Calculated properties

| Crystal | Symmetry | Method | Remark | Highest optical phonon frequency at Γ [cm-1] |
|---|---|---|---|---|
| tetragonal ordered Rb₀.₅Na₀.₅ZnP | P4mm | GGA-PBEsol | without LO-TO splitting | 296 |
| NiZnGa | Imma | GGA-PBEsol | without LO-TO splitting | 318 |
| orthorhombic Ag₃Al₅ | Pmm2 | EAM (force field) | without LO-TO splitting | 272 |
| cubic CaMgZnAl | F-43m | r²SCAN | without LO-TO splitting | 259 |